Calculated properties

Q: What does r²SCAN give for AlVF₆ (space group R-3)?
A: The maximum local moment m_max is 1.54 Bohr magnetons, the magnetic polarization J is 0.25 T and the energy of the lowest non-ferromagnetic order relative to the ferromagnetic state is 0.0 meV per magnetic atom.

Task: estimate the r²SCAN result for Na₃OsO₅ (space group P3₁21).
Answer: magnetic moment per atom 0.00 μB per atom

Q: What does r²SCAN+D4 give for IrSeBr (space group P-3)?
A: The mean atomic volume is 22.2 Å³ per atom.

Task: estimate the r²SCAN result for Rh4BeZnAl2 (space group I4/mmm).
Answer: formation energy -0.86 eV per atom

Task: estimate the GGA-PBE result for VOF (space group P-6m2).
Answer: theoretical band gap 0.00 eV

Q: What does GGA-PBE give for Gd₂RuAl₃ (space group P6₃/mmc)?
A: The volumetric mass density is 7.00 g/cm^3, the E_compound − E_competing phases is -50 meV per atom, the cohesive energy Ec is 4.67 eV per atom and the N(EF) is 0.54 per eV per atom.

Task: estimate the r²SCAN+U result for MnFeO(AsO₄) (space group C2/c).
Answer: theoretical band gap 1.45 eV

Q: What does GGA-PBE give for Zr₂NiAl₄Si₂ (space group I4/mmm)?
A: The magnetic moment per atom is 0.00 μB per atom.

Q: What does r²SCAN give for Ta3CN (space group P63mc)?
A: The formation energy is -0.85 eV per atom.

Task: estimate the HSE result for Rb₂YBiS₄ (space group P2/c).
Answer: theoretical minimum vertical gap between the valence and conduction bands 3.43 eV

Task: estimate the r²SCAN+rVV10 result for LiSrP (space group P-6m2).
Answer: volumetric mass density 3.12 g/cm^3, E_compound − E_competing phases 90 meV per atom and cohesive energy Ec 3.44 eV per atom

Task: estimate the r²SCAN result for K3CuC4 (space group Ibam).
Answer: magnetic moment per atom 0.00 μB per atom